Relaxed structures from a DFT study of interstitial B at the coincidence interface of B20 CoSi(001) with Ta-terminated WC-type TaN(0001)

They can include metastable forms and reference structures, such as a clean host or a free molecule. Learned potentials proposed many of the starting structures, and made any amorphous part.

A slab (BCo80N63Si80Ta84, net moment 0.8 μB), relaxed in r2SCAN with the first 74 atoms held:
308
Lattice="8.7644 0 0 -4.3822 17.5288 0 0 0 33.45" pbc="T T F"
N 7.292 2.448 13.733
N 1.429 2.474 13.706
N 4.379 2.505 13.719
N -0.018 4.941 13.67
N 2.913 4.954 13.697
N 5.825 4.983 13.695
N -1.473 7.415 13.727
N 1.437 7.44 13.696
N 0.001 9.927 13.716
N 5.828 0.007 13.765
N 4.38 7.473 13.751
N 2.921 9.933 13.775
N 5.842 9.959 13.778
N -1.463 12.439 13.833
N 1.44 12.474 13.785
N 0.008 15.025 13.794
N -1.473 17.503 13.765
N 4.363 17.49 13.776
N 4.381 12.469 13.867
N -2.93 14.991 13.857
N 2.909 14.967 13.851
Ta 2.89 1.722 15.095
Ta 7.297 4.138 15.067
Ta 2.886 6.648 15.109
Ta -1.422 9.074 15.103
Ta 0.023 1.628 15.238
Ta 1.437 4.118 15.25
Ta 4.364 4.226 15.189
Ta 0.008 6.552 15.202
Ta 2.894 11.606 15.223
Ta -1.439 14.159 15.224
Ta -0.01 16.723 15.237
Ta 2.881 16.682 15.194
Ta 5.803 1.726 15.277
Ta 5.821 6.644 15.283
Ta 1.441 9.048 15.258
Ta 4.381 9.159 15.267
Ta 0.008 11.543 15.253
Ta 1.414 14.095 15.29
Ta 5.857 11.592 15.386
Ta 4.412 14.145 15.418
Ta -2.922 16.674 15.365
Co 3.571 2.941 17.19
Co 7.95 3.071 17.195
Co 3.635 7.631 17.232
Co -0.873 7.708 17.216
Si 7.155 0.812 17.318
Si 2.756 5.24 17.264
Si 7.116 5.425 17.272
Si 2.671 0.666 17.35
Si 2.774 9.882 17.358
Si -1.777 9.964 17.398
Co 3.743 12.031 17.443
Co -0.918 12.128 17.419
Co -0.904 16.055 17.429
Co 3.705 16.214 17.409
Si 2.769 14.113 17.507
Si 1.381 12.011 17.594
Si -1.949 14.087 17.613
Si 1.373 16.198 17.593
Si 1.377 7.549 17.685
Si 1.378 2.992 17.815
Si 5.741 3.105 17.772
Co 0.522 5.383 17.993
Co 4.878 5.384 18.036
Si 5.742 7.591 17.963
Co 0.504 9.844 18.002
Co 4.888 0.867 18.053
Co 0.491 0.895 18.177
Co 0.541 14.1 18.211
Si -3.023 16.18 18.212
Co 4.858 9.792 18.264
Si 5.747 11.91 18.281
Co 4.791 14.097 18.467
B 7.293 5.792 5.152
Ta -0.011 1.586 6.526
Ta 2.911 1.593 6.526
Ta 5.833 1.587 6.525
Ta 1.485 4.092 6.497
Ta 4.337 4.093 6.498
Ta 7.293 4.062 6.481
Ta 2.912 6.648 6.508
Ta 0.028 6.663 6.479
Ta 5.794 6.662 6.482
Ta -1.471 9.197 6.523
Ta 1.458 9.164 6.53
Ta 4.367 9.164 6.534
Ta -0.01 16.626 6.548
Ta -0.012 11.664 6.559
Ta 2.913 11.664 6.551
Ta 5.836 11.664 6.565
Ta -1.471 14.145 6.572
Ta 1.45 14.145 6.569
Ta 4.376 14.145 6.575
Ta -2.932 16.626 6.552
Ta 2.912 16.624 6.556
N -0.007 4.957 7.942
N 5.828 4.958 7.944
N 1.453 2.439 7.982
N 4.368 2.44 7.982
N 7.293 2.416 7.985
N 2.911 4.953 7.963
N -1.471 7.482 7.957
N 1.473 7.489 7.978
N 4.35 7.49 7.981
N -0.01 9.99 8.007
N 2.913 9.987 8.011
N 5.833 9.991 8.013
N -1.471 12.484 8.044
N 1.453 12.481 8.037
N 4.373 12.482 8.044
N -2.932 14.971 8.047
N -0.01 14.971 8.041
N 2.914 14.97 8.045
N -1.472 17.463 8.015
N 1.45 17.465 8.016
N 4.373 17.464 8.018
Ta -0.01 1.614 9.415
Ta 2.91 1.615 9.412
Ta 5.831 1.615 9.414
Ta 1.446 4.125 9.384
Ta 4.374 4.126 9.385
Ta 7.293 4.126 9.375
Ta -0.012 6.635 9.379
Ta 2.912 6.635 9.394
Ta 5.834 6.636 9.383
Ta -1.47 9.142 9.413
Ta 1.451 9.146 9.418
Ta 4.374 9.147 9.425
Ta -0.01 16.642 9.444
Ta 2.912 16.64 9.449
Ta -0.009 11.648 9.451
Ta 2.914 11.647 9.454
Ta 5.834 11.649 9.463
Ta -1.471 14.145 9.469
Ta 1.453 14.144 9.464
Ta 4.374 14.144 9.477
Ta -2.932 16.64 9.452
N 7.291 2.449 10.847
N 1.445 2.458 10.848
N 4.374 2.459 10.849
N -0.01 4.96 10.822
N 2.908 4.959 10.83
N 5.831 4.968 10.825
N -1.474 7.46 10.838
N 1.448 7.468 10.839
N 4.377 7.47 10.849
N -0.005 9.97 10.873
N 2.915 9.972 10.883
N 5.832 9.977 10.888
N -1.473 12.475 10.922
N 1.454 12.477 10.911
N 4.378 12.478 10.932
N -2.933 14.976 10.934
N -0.009 14.978 10.916
N 2.916 14.972 10.925
N -1.475 17.475 10.887
N 1.45 17.483 10.886
N 4.375 17.475 10.893
Ta -0.015 1.62 12.311
Ta 2.909 1.628 12.288
Ta 5.83 1.631 12.316
Ta 1.447 4.129 12.282
Ta 4.371 4.137 12.277
Ta 7.288 4.127 12.256
Ta -0.012 6.623 12.275
Ta 2.912 6.63 12.273
Ta 5.829 6.634 12.297
Ta -1.471 9.127 12.296
Ta 1.455 9.13 12.315
Ta 4.377 9.137 12.333
Ta -0.007 11.636 12.347
Ta 2.91 16.648 12.347
Ta -0.01 16.66 12.343
Ta 2.917 11.637 12.358
Ta 5.835 11.64 12.389
Ta -1.467 14.144 12.378
Ta 1.453 14.145 12.372
Ta 4.375 14.142 12.413
Ta -2.934 16.648 12.373
Co 2.654 4.357 19.348
Co 7.028 4.379 19.321
Si 3.552 2.197 19.438
Si 7.911 2.226 19.433
Si 3.535 6.64 19.416
Si -0.827 6.657 19.399
Co -1.703 8.825 19.434
Co 2.612 8.777 19.385
Co 2.62 17.487 19.428
Si -0.8 11.05 19.539
Co -1.684 17.503 19.516
Si 3.517 11.028 19.581
Co 2.609 13.116 19.56
Si -0.813 15.351 19.624
Si 3.489 15.406 19.643
Co -1.706 13.165 19.66
Si 0.515 4.417 20.173
Si 4.902 4.428 20.193
Si 0.512 8.826 20.217
Si 0.512 0.044 20.337
Si 4.908 0.025 20.289
Co 1.41 2.176 20.325
Co 5.784 2.164 20.296
Co 1.396 6.552 20.297
Co 5.795 6.572 20.285
Si 4.909 8.813 20.31
Co 1.401 10.927 20.433
Si 0.52 13.179 20.375
Co 5.796 10.949 20.456
Si 4.9 13.184 20.494
Co -2.975 15.337 20.508
Co 1.391 15.303 20.483
Co 3.605 3.116 21.578
Co 7.964 3.119 21.563
Si 2.716 5.24 21.619
Si 7.094 5.246 21.612
Co -0.77 7.484 21.581
Co 3.587 7.477 21.588
Si 2.715 0.881 21.702
Si 7.08 0.88 21.69
Si -1.645 9.624 21.705
Si 2.711 9.599 21.712
Co -0.768 11.866 21.736
Co 3.562 11.852 21.728
Co -0.77 16.271 21.731
Co 3.57 16.282 21.72
Si -1.66 14.022 21.821
Si 2.706 14.009 21.801
Si 1.337 3.064 22.448
Si 5.727 3.063 22.451
Co 0.469 5.301 22.49
Co 4.853 5.295 22.5
Si 1.354 7.43 22.466
Si 5.73 7.42 22.464
Co 0.463 0.925 22.565
Co 4.855 0.926 22.567
Co 0.471 9.658 22.579
Co 4.854 9.661 22.587
Si 1.346 11.799 22.585
Si 5.733 11.804 22.59
Si -3.055 16.218 22.582
Si 1.341 16.217 22.578
Co 0.476 14.056 22.674
Co 4.844 14.052 22.666
Co 2.652 4.367 23.777
Co 7.04 4.372 23.778
Co -1.726 8.721 23.815
Co 2.657 8.729 23.846
Co 2.655 0.002 23.862
Co 7.036 0.005 23.873
Si 3.545 2.248 23.881
Si 7.924 2.247 23.881
Si -0.828 6.596 23.875
Si 3.551 6.599 23.875
Co -1.724 13.123 23.926
Co 2.642 13.125 23.923
Si -0.827 10.972 23.962
Si 3.545 10.965 23.97
Si -0.844 15.384 23.98
Si 3.543 15.386 23.979
Si 0.52 0.067 24.746
Si 4.907 0.072 24.747
Co 1.411 2.214 24.707
Co 5.794 2.216 24.71
Si 0.53 4.433 24.676
Si 4.916 4.433 24.677
Co 1.415 6.57 24.698
Co 5.798 6.574 24.701
Si 0.538 8.793 24.726
Si 4.921 8.793 24.731
Co 5.807 10.935 24.774
Co 1.409 10.95 24.792
Si 0.529 13.186 24.808
Si 4.91 13.183 24.796
Co 1.415 15.347 24.793
Co -2.975 15.359 24.795
Co 7.933 3.15 25.978
Co 3.551 3.151 25.977
Co -0.827 7.501 25.987
Co 3.558 7.495 25.994
Co -0.832 11.876 26.069
Co 3.553 11.879 26.066
Co -0.83 16.304 26.055
Co 3.544 16.301 26.062
Si 2.675 0.93 26.285
Si 7.056 0.928 26.284
Si 2.676 5.279 26.253
Si 7.058 5.279 26.252
Si -1.7 9.631 26.311
Si 2.685 9.63 26.299
Si -1.698 14.048 26.33
Si 2.678 14.042 26.342
Co 0.489 5.333 26.817
Co 4.872 5.333 26.818
Co 0.488 0.984 26.857
Co 4.871 0.987 26.858
Si 1.312 3.145 26.867
Si 5.694 3.146 26.87
Si 1.319 7.485 26.882
Si 5.699 7.485 26.889
Co 0.494 9.693 26.872
Co 4.878 9.688 26.882
Si 1.319 11.889 26.948
Si 5.69 11.873 26.947
Co 0.489 14.11 26.917
Co 4.876 14.11 26.911
Si -3.072 16.304 26.932
Si 1.308 16.301 26.941

A slab (BCo80N63Si80Ta84, net moment 0.1 μB), relaxed in r2SCAN with the first 74 atoms held:
308
Lattice="8.7644 0 0 -4.3822 17.5288 0 0 0 33.45" pbc="T T F"
N 7.292 2.448 13.733
N 1.429 2.474 13.706
N 4.379 2.505 13.719
N -0.018 4.941 13.67
N 2.913 4.954 13.697
N 5.825 4.983 13.695
N -1.473 7.415 13.727
N 1.437 7.44 13.696
N 0.001 9.927 13.716
N 5.828 0.007 13.765
N 4.38 7.473 13.751
N 2.921 9.933 13.775
N 5.842 9.959 13.778
N -1.463 12.439 13.833
N 1.44 12.474 13.785
N 0.008 15.025 13.794
N -1.473 17.503 13.765
N 4.363 17.49 13.776
N 4.381 12.469 13.867
N -2.93 14.991 13.857
N 2.909 14.967 13.851
Ta 2.89 1.722 15.095
Ta 7.297 4.138 15.067
Ta 2.886 6.648 15.109
Ta -1.422 9.074 15.103
Ta 0.023 1.628 15.238
Ta 1.437 4.118 15.25
Ta 4.364 4.226 15.189
Ta 0.008 6.552 15.202
Ta 2.894 11.606 15.223
Ta -1.439 14.159 15.224
Ta -0.01 16.723 15.237
Ta 2.881 16.682 15.194
Ta 5.803 1.726 15.277
Ta 5.821 6.644 15.283
Ta 1.441 9.048 15.258
Ta 4.381 9.159 15.267
Ta 0.008 11.543 15.253
Ta 1.414 14.095 15.29
Ta 5.857 11.592 15.386
Ta 4.412 14.145 15.418
Ta -2.922 16.674 15.365
Co 3.571 2.941 17.19
Co 7.95 3.071 17.195
Co 3.635 7.631 17.232
Co -0.873 7.708 17.216
Si 7.155 0.812 17.318
Si 2.756 5.24 17.264
Si 7.116 5.425 17.272
Si 2.671 0.666 17.35
Si 2.774 9.882 17.358
Si -1.777 9.964 17.398
Co 3.743 12.031 17.443
Co -0.918 12.128 17.419
Co -0.904 16.055 17.429
Co 3.705 16.214 17.409
Si 2.769 14.113 17.507
Si 1.381 12.011 17.594
Si -1.949 14.087 17.613
Si 1.373 16.198 17.593
Si 1.377 7.549 17.685
Si 1.378 2.992 17.815
Si 5.741 3.105 17.772
Co 0.522 5.383 17.993
Co 4.878 5.384 18.036
Si 5.742 7.591 17.963
Co 0.504 9.844 18.002
Co 4.888 0.867 18.053
Co 0.491 0.895 18.177
Co 0.541 14.1 18.211
Si -3.023 16.18 18.212
Co 4.858 9.792 18.264
Si 5.747 11.91 18.281
Co 4.791 14.097 18.467
B 2.91 4.961 5.082
Ta -0.018 1.585 6.529
Ta 2.91 1.631 6.524
Ta 5.84 1.585 6.528
Ta 1.428 4.102 6.458
Ta 4.394 4.102 6.458
Ta 7.293 4.109 6.512
Ta 0 6.626 6.503
Ta 5.822 6.626 6.506
Ta 2.912 6.67 6.456
Ta -1.471 9.131 6.527
Ta 1.442 9.17 6.53
Ta 4.382 9.17 6.535
Ta -0.011 11.657 6.551
Ta 2.913 11.659 6.559
Ta 5.835 11.656 6.557
Ta -1.471 14.146 6.571
Ta 1.451 14.145 6.564
Ta 4.374 14.145 6.571
Ta -2.924 16.641 6.555
Ta -0.018 16.642 6.551
Ta 2.912 16.624 6.552
N 1.448 2.428 7.992
N 4.372 2.429 7.992
N 7.293 2.439 7.99
N -0.027 4.966 7.976
N 2.911 4.964 7.96
N 5.848 4.967 7.978
N -1.471 7.469 7.967
N 1.433 7.486 7.982
N 4.39 7.487 7.986
N -0.011 9.981 8.007
N 2.914 9.988 8.013
N 5.835 9.983 8.013
N -1.471 12.478 8.037
N 1.451 12.48 8.034
N 4.376 12.481 8.041
N -2.931 14.972 8.042
N -0.011 14.972 8.037
N 2.914 14.969 8.042
N -1.473 17.472 8.009
N 1.451 17.465 8.018
N 4.372 17.464 8.02
Ta -0.01 1.615 9.416
Ta 2.91 1.618 9.409
Ta 5.831 1.616 9.415
Ta 1.45 4.127 9.375
Ta 4.37 4.128 9.376
Ta 7.293 4.125 9.391
Ta -0.011 6.635 9.388
Ta 2.912 6.638 9.376
Ta 5.833 6.636 9.393
Ta -1.47 9.142 9.415
Ta 1.452 9.143 9.417
Ta 4.374 9.144 9.424
Ta -0.01 11.645 9.447
Ta -0.011 16.643 9.443
Ta 2.912 16.639 9.448
Ta 2.914 11.646 9.454
Ta 5.835 11.646 9.459
Ta -1.471 14.144 9.466
Ta 1.452 14.143 9.461
Ta 4.375 14.143 9.474
Ta -2.932 16.641 9.451
N 1.445 2.459 10.848
N 4.374 2.461 10.849
N -0.006 4.959 10.829
N 2.908 4.962 10.824
N 5.827 4.966 10.833
N -1.473 7.461 10.846
N 1.451 7.468 10.842
N 7.291 2.447 10.855
N 4.374 7.471 10.851
N -0.005 9.971 10.874
N 2.915 9.973 10.886
N 5.832 9.978 10.888
N -1.473 12.474 10.919
N 1.453 12.477 10.91
N 4.378 12.478 10.931
N -2.933 14.976 10.932
N -0.009 14.977 10.915
N 2.916 14.97 10.924
N -1.475 17.475 10.887
N 1.45 17.481 10.888
N 4.375 17.473 10.895
Ta -0.015 1.62 12.311
Ta 2.909 1.628 12.287
Ta 5.829 1.631 12.316
Ta 1.448 4.13 12.279
Ta 4.37 4.137 12.274
Ta 7.288 4.126 12.26
Ta -0.011 6.623 12.278
Ta 2.912 6.63 12.269
Ta 5.829 6.634 12.299
Ta -1.472 9.127 12.296
Ta 1.456 9.13 12.315
Ta 4.376 9.137 12.332
Ta -0.007 11.635 12.345
Ta 2.91 16.648 12.347
Ta -0.01 16.66 12.342
Ta 2.917 11.637 12.357
Ta 5.835 11.64 12.388
Ta -1.467 14.144 12.376
Ta 1.453 14.145 12.371
Ta 4.375 14.141 12.411
Ta -2.934 16.648 12.372
Co 2.654 4.357 19.347
Co 7.028 4.379 19.321
Si 3.553 2.198 19.438
Si 7.911 2.226 19.433
Si 3.536 6.64 19.416
Si -0.827 6.656 19.399
Co -1.704 8.826 19.433
Co 2.613 8.778 19.385
Co 2.621 17.488 19.428
Si -0.799 11.05 19.538
Co -1.684 17.503 19.516
Si 3.517 11.029 19.581
Co 2.608 13.116 19.561
Si -0.812 15.351 19.624
Si 3.49 15.407 19.643
Co -1.705 13.164 19.661
Si 0.515 4.417 20.173
Si 4.902 4.428 20.192
Si 0.512 8.826 20.217
Si 0.512 0.044 20.337
Si 4.908 0.026 20.29
Co 1.41 2.176 20.325
Co 5.784 2.165 20.296
Co 1.397 6.553 20.296
Co 5.795 6.572 20.285
Si 4.909 8.812 20.31
Co 1.4 10.926 20.435
Si 0.521 13.181 20.378
Co 5.795 10.949 20.454
Si 4.9 13.184 20.494
Co -2.973 15.337 20.509
Co 1.391 15.305 20.482
Co 3.605 3.117 21.578
Co 7.964 3.119 21.562
Si 2.716 5.241 21.619
Si 7.094 5.247 21.611
Co -0.771 7.484 21.579
Co 3.587 7.478 21.588
Si 2.715 0.881 21.702
Si 7.08 0.881 21.69
Si -1.645 9.623 21.703
Si 2.713 9.6 21.712
Co -0.768 11.86 21.733
Co 3.563 11.852 21.728
Co -0.77 16.271 21.731
Co 3.57 16.283 21.72
Si -1.658 14.021 21.822
Si 2.706 14.01 21.801
Si 1.337 3.065 22.447
Si 5.727 3.064 22.451
Co 0.469 5.301 22.49
Co 4.853 5.295 22.5
Si 1.354 7.431 22.465
Si 5.731 7.421 22.464
Co 0.464 0.926 22.565
Co 4.855 0.927 22.567
Co 0.472 9.662 22.577
Co 4.855 9.661 22.587
Si 1.346 11.803 22.585
Si 5.734 11.804 22.59
Si -3.055 16.218 22.582
Si 1.341 16.218 22.579
Co 0.48 14.06 22.67
Co 4.844 14.053 22.665
Co 2.652 4.368 23.776
Co 7.04 4.373 23.778
Co -1.725 8.723 23.815
Co 2.655 8.73 23.845
Co 2.656 0.002 23.862
Co 7.036 0.006 23.873
Si 3.545 2.248 23.881
Si 7.924 2.248 23.88
Si -0.829 6.597 23.874
Si 3.55 6.6 23.874
Co -1.725 13.125 23.927
Co 2.644 13.126 23.923
Si -0.828 10.973 23.962
Si 3.545 10.965 23.969
Si -0.843 15.383 23.98
Si 3.542 15.386 23.98
Si 0.521 0.068 24.746
Si 4.907 0.072 24.747
Co 1.411 2.215 24.707
Co 5.794 2.217 24.71
Si 0.53 4.434 24.676
Si 4.916 4.434 24.677
Co 1.414 6.571 24.697
Co 5.798 6.574 24.701
Si 0.537 8.795 24.725
Si 4.921 8.793 24.73
Co 5.805 10.935 24.774
Co 1.409 10.952 24.791
Si 0.528 13.188 24.806
Si 4.91 13.184 24.796
Co 1.415 15.349 24.794
Co -2.975 15.361 24.795
Co 3.552 3.152 25.977
Co 7.934 3.151 25.978
Co -0.827 7.502 25.987
Co 3.558 7.496 25.992
Co -0.832 11.877 26.069
Co 3.553 11.88 26.066
Co -0.83 16.305 26.055
Co 3.544 16.302 26.062
Si 2.676 0.931 26.285
Si 7.057 0.929 26.284
Si 2.676 5.281 26.251
Si 7.058 5.28 26.251
Si -1.7 9.632 26.31
Si 2.685 9.631 26.298
Si -1.697 14.048 26.327
Si 2.679 14.043 26.34
Co 0.489 5.335 26.817
Co 4.872 5.333 26.818
Co 0.488 0.985 26.856
Co 4.871 0.988 26.858
Si 1.312 3.146 26.867
Si 5.694 3.147 26.87
Si 1.319 7.486 26.88
Si 5.699 7.486 26.889
Co 0.494 9.695 26.872
Co 4.878 9.689 26.882
Si 1.319 11.89 26.947
Si 5.69 11.874 26.947
Co 0.49 14.111 26.916
Co 4.877 14.111 26.91
Si -3.071 16.305 26.932
Si 1.308 16.303 26.941

A slab (BCo80N63Si80Ta84, net moment 2 μB), relaxed in r2SCAN with the first 74 atoms held:
308
Lattice="8.7644 0 0 -4.3822 17.5288 0 0 0 33.45" pbc="T T F"
N 7.292 2.448 13.733
N 1.429 2.474 13.706
N 4.379 2.505 13.719
N -0.018 4.941 13.67
N 2.913 4.954 13.697
N 5.825 4.983 13.695
N -1.473 7.415 13.727
N 1.437 7.44 13.696
N 0.001 9.927 13.716
N 5.828 0.007 13.765
N 4.38 7.473 13.751
N 2.921 9.933 13.775
N 5.842 9.959 13.778
N -1.463 12.439 13.833
N 1.44 12.474 13.785
N 0.008 15.025 13.794
N -1.473 17.503 13.765
N 4.363 17.49 13.776
N 4.381 12.469 13.867
N -2.93 14.991 13.857
N 2.909 14.967 13.851
Ta 2.89 1.722 15.095
Ta 7.297 4.138 15.067
Ta 2.886 6.648 15.109
Ta -1.422 9.074 15.103
Ta 0.023 1.628 15.238
Ta 1.437 4.118 15.25
Ta 4.364 4.226 15.189
Ta 0.008 6.552 15.202
Ta 2.894 11.606 15.223
Ta -1.439 14.159 15.224
Ta -0.01 16.723 15.237
Ta 2.881 16.682 15.194
Ta 5.803 1.726 15.277
Ta 5.821 6.644 15.283
Ta 1.441 9.048 15.258
Ta 4.381 9.159 15.267
Ta 0.008 11.543 15.253
Ta 1.414 14.095 15.29
Ta 5.857 11.592 15.386
Ta 4.412 14.145 15.418
Ta -2.922 16.674 15.365
Co 3.571 2.941 17.19
Co 7.95 3.071 17.195
Co 3.635 7.631 17.232
Co -0.873 7.708 17.216
Si 7.155 0.812 17.318
Si 2.756 5.24 17.264
Si 7.116 5.425 17.272
Si 2.671 0.666 17.35
Si 2.774 9.882 17.358
Si -1.777 9.964 17.398
Co 3.743 12.031 17.443
Co -0.918 12.128 17.419
Co -0.904 16.055 17.429
Co 3.705 16.214 17.409
Si 2.769 14.113 17.507
Si 1.381 12.011 17.594
Si -1.949 14.087 17.613
Si 1.373 16.198 17.593
Si 1.377 7.549 17.685
Si 1.378 2.992 17.815
Si 5.741 3.105 17.772
Co 0.522 5.383 17.993
Co 4.878 5.384 18.036
Si 5.742 7.591 17.963
Co 0.504 9.844 18.002
Co 4.888 0.867 18.053
Co 0.491 0.895 18.177
Co 0.541 14.1 18.211
Si -3.023 16.18 18.212
Co 4.858 9.792 18.264
Si 5.747 11.91 18.281
Co 4.791 14.097 18.467
Ta -0.011 1.605 6.521
Ta 2.911 1.606 6.519
Ta 5.832 1.606 6.52
Ta 1.45 4.12 6.5
Ta 4.372 4.12 6.501
Ta 7.293 4.12 6.5
Ta -0.01 6.638 6.503
Ta 2.912 6.638 6.505
Ta 5.832 6.639 6.506
Ta -1.471 9.15 6.527
Ta 1.452 9.15 6.526
Ta 4.373 9.15 6.531
Ta -0.01 16.633 6.549
Ta -0.009 11.65 6.553
Ta 2.914 11.65 6.557
Ta 5.833 11.65 6.559
Ta -1.471 14.141 6.567
Ta 1.452 14.141 6.565
Ta 4.373 14.141 6.571
Ta -2.932 16.632 6.553
Ta 2.912 16.632 6.551
N 1.449 2.449 7.983
N 4.372 2.449 7.983
N 7.293 2.448 7.983
N -0.011 4.961 7.968
N 2.911 4.962 7.969
N 5.832 4.962 7.97
N -1.471 7.473 7.981
N 1.451 7.473 7.98
N 4.373 7.474 7.984
N -0.009 9.979 8.008
N 2.914 9.98 8.012
N 5.833 9.98 8.014
N -1.471 12.477 8.037
N 1.453 12.477 8.035
N 4.374 12.478 8.041
N -2.932 14.971 8.042
N -0.01 14.971 8.037
N 2.914 14.971 8.04
N -1.472 17.47 8.013
N 1.451 17.47 8.013
N 4.372 17.469 8.015
Ta -0.011 1.618 9.41
Ta 2.91 1.619 9.406
Ta 5.832 1.619 9.409
Ta 1.45 4.126 9.386
Ta 4.371 4.127 9.386
Ta 7.293 4.126 9.384
Ta -0.01 6.635 9.389
Ta 2.912 6.636 9.391
Ta 5.832 6.636 9.394
Ta -1.47 9.142 9.415
Ta 1.452 9.142 9.416
Ta 4.373 9.143 9.423
Ta -0.009 11.644 9.446
Ta -2.932 16.642 9.449
Ta -0.01 16.644 9.441
Ta 2.912 16.643 9.445
Ta 2.914 11.645 9.453
Ta 5.834 11.645 9.458
Ta -1.471 14.144 9.464
Ta 1.452 14.144 9.46
Ta 4.374 14.143 9.473
N 7.291 2.449 10.849
N 1.445 2.458 10.848
N 4.374 2.459 10.848
N -0.008 4.959 10.83
N 2.909 4.96 10.833
N 5.829 4.967 10.833
N -1.474 7.462 10.847
N 1.449 7.468 10.844
N 4.375 7.471 10.854
N -0.005 9.97 10.874
N 2.915 9.971 10.885
N 5.831 9.977 10.888
N -1.473 12.474 10.918
N 1.454 12.477 10.909
N 4.378 12.478 10.93
N -2.933 14.976 10.931
N -0.009 14.978 10.913
N 2.916 14.972 10.923
N -1.475 17.475 10.885
N 1.45 17.483 10.885
N 4.374 17.475 10.892
Ta -0.015 1.62 12.31
Ta 2.909 1.627 12.287
Ta 5.83 1.63 12.315
Ta 1.448 4.129 12.283
Ta 4.371 4.137 12.278
Ta 7.288 4.126 12.259
Ta -0.012 6.624 12.279
Ta 2.912 6.63 12.274
Ta 5.829 6.634 12.3
Ta -1.472 9.127 12.297
Ta 1.456 9.131 12.315
Ta 4.377 9.137 12.333
Ta -0.007 11.636 12.345
Ta 2.91 16.648 12.345
Ta -0.01 16.66 12.341
Ta 2.917 11.637 12.357
Ta 5.835 11.64 12.387
Ta -1.467 14.144 12.375
Ta 1.453 14.145 12.37
Ta 4.375 14.142 12.411
Ta -2.934 16.648 12.371
Co 2.655 4.354 19.343
Co 7.028 4.378 19.317
Si 3.552 2.194 19.436
Si 7.911 2.223 19.43
Si 3.536 6.641 19.41
Si -0.826 6.657 19.392
Co -1.705 8.828 19.429
Co 2.614 8.781 19.381
Co 2.621 17.486 19.429
Si -0.798 11.052 19.536
Co -1.684 17.498 19.519
Si 3.517 11.034 19.58
Co 2.609 13.121 19.566
Si -0.812 15.351 19.63
Co -1.707 13.165 19.667
Si 3.49 15.406 19.651
Si 0.516 4.415 20.166
Si 4.902 4.425 20.186
Si 0.513 8.827 20.21
Si 0.512 0.041 20.341
Si 4.907 0.02 20.293
Co 1.411 2.171 20.32
Co 5.784 2.16 20.291
Co 1.4 6.555 20.281
Co 5.795 6.572 20.274
Si 4.907 8.813 20.305
Co 1.4 10.93 20.434
Si 0.522 13.187 20.388
Co 5.795 10.952 20.453
Si 4.899 13.191 20.504
Co -2.975 15.337 20.526
Co 1.392 15.307 20.492
Co 3.604 3.115 21.569
Co 7.962 3.116 21.554
Si 2.716 5.241 21.604
Si 7.095 5.247 21.597
Co -0.773 7.482 21.563
Co 3.584 7.477 21.578
Si 2.712 0.876 21.704
Si 7.08 0.877 21.688
Si -1.648 9.616 21.696
Si 2.714 9.601 21.703
Co -0.769 11.852 21.729
Co 3.56 11.857 21.73
Co -0.772 16.269 21.746
Co 3.578 16.282 21.736
Si -1.651 14.024 21.832
Si 2.707 14.015 21.818
Si 1.337 3.066 22.434
Si 5.725 3.066 22.437
Si 1.353 7.43 22.448
Si 5.732 7.422 22.448
Co 0.47 5.301 22.47
Co 4.853 5.296 22.483
Co 0.464 0.925 22.569
Co 4.853 0.925 22.568
Co 0.478 9.66 22.562
Co 4.847 9.655 22.567
Si 1.349 11.806 22.589
Si 5.724 11.797 22.59
Si -3.053 16.211 22.621
Si 1.342 16.213 22.594
Co 0.483 14.059 22.686
Co 4.843 14.063 22.692
Co 2.649 4.373 23.759
Co 7.037 4.379 23.758
Co -1.724 8.715 23.808
Co 2.654 8.727 23.832
Co 2.653 0.011 23.879
Co 7.037 0.013 23.872
Si 3.542 2.257 23.872
Si 7.92 2.255 23.866
Si -0.829 6.596 23.852
Si 3.549 6.599 23.854
Si -0.837 10.937 23.935
Co -1.716 13.098 23.917
Co 2.645 13.129 23.945
Si 3.547 10.963 23.973
Si -0.838 15.392 24.013
Si 3.543 15.392 24.012
Si 4.911 0.087 24.745
Co 1.408 2.229 24.693
Co 5.788 2.231 24.691
Si 0.527 4.447 24.654
Si 4.916 4.442 24.658
Co 1.414 6.571 24.681
Co 5.797 6.568 24.679
Si 0.539 8.787 24.712
Si 4.92 8.777 24.708
Si 0.516 0.082 24.754
Co 1.422 10.938 24.794
Co 5.773 10.915 24.771
Si 0.537 13.181 24.823
Si 4.888 13.178 24.796
Co 1.402 15.355 24.818
Co -2.95 15.376 24.9
Co 3.551 3.177 25.96
Co 7.932 3.174 25.95
Co -0.821 7.485 25.969
Co 3.559 7.483 25.973
Co -0.768 11.731 26.048
Co 3.557 11.894 26.099
Co 3.523 16.326 26.081
Co -0.841 16.374 26.131
Si 2.675 5.293 26.243
Si 7.055 5.286 26.239
Si -1.738 13.637 26.151
Si 2.655 1.013 26.308
Si 7.034 0.972 26.273
Si -1.709 9.579 26.294
Si 2.683 9.609 26.295
Si 2.653 14.064 26.413
Si 1.317 3.194 26.85
Co 0.486 5.344 26.803
Co 4.871 5.333 26.807
Co 4.864 1.025 26.853
Co 0.45 1.085 26.851
Si 5.701 3.165 26.856
Si 1.325 7.474 26.873
Si 5.707 7.461 26.872
Co 4.862 9.624 26.874
Co 0.503 9.655 26.877
Co 0.372 14.163 26.942
Si 1.332 16.348 26.947
Si 5.685 11.73 26.992
Si 1.338 11.864 26.956
Co 4.955 14.095 26.971
Si -3.234 16.522 27.106
B -1.91 15.156 27.288
